Computed values

MnFe$_2$CoAl$_4$ in P4/mmm | DFT (r2SCAN) | ρ: 5.45 g/cc | signed distance to the hull of all other phases (positive above): 26 meV atom⁻¹ | cohesive energy: 4.27 eV atom⁻¹ | electronic density of states at the Fermi level N(E$_F$): 0.42 per eV per atom
ZnIn2NF5 in Pmn21 | r²SCAN+rVV10 | ρ: 5.66 g/cc | signed distance to the hull of all other phases (positive above): 114 meV atom⁻¹ | cohesive energy: 3.86 eV atom⁻¹
Li$_2$BaW$_2$O$_8$ in P2$_1$/c | DFT (r2SCAN) | ρ: 4.99 g/cc | signed distance to the hull of all other phases (positive above): 41 meV atom⁻¹ | cohesive energy: 5.96 eV atom⁻¹
NdNbO4 in C2/c | DFT (r2SCAN) | ρ: 6.22 g/cc | signed distance to the hull of all other phases (positive above): -94 meV atom⁻¹
LaSnBi in Cmcm | DFT (r2SCAN) | ρ: 8.17 g/cc | signed distance to the hull of all other phases (positive above): 38 meV atom⁻¹ | cohesive energy: 3.99 eV atom⁻¹ | electronic density of states at the Fermi level N(E$_F$): 0.34 per eV per atom
CuZnSe$_2$ in R3m | DFT-PBEsol | ρ: 5.69 g/cc | signed distance to the hull of all other phases (positive above): 36 meV atom⁻¹ | electronic density of states at the Fermi level N(E$_F$): 0.47 per eV per atom
silicon (Si) in Imma | DFT (r2SCAN) | ρ: 2.28 g/cc | signed distance to the hull of all other phases (positive above): 38 meV atom⁻¹ | cohesive energy: 4.63 eV atom⁻¹ [lab value: Si (Fd-3m): cohesive energy = 4.64 eV per atom (at 0 K); Si (cubic, Fd-3m): density = 2.33 g/cm³ (298 K)]
fayalite (iron orthosilicate) | r²SCAN+U | ρ: 4.37 g/cc | signed distance to the hull of all other phases (positive above): -21 meV atom⁻¹ [lab value: density = 4.402 g/cm³ (olivine, X-ray cell)]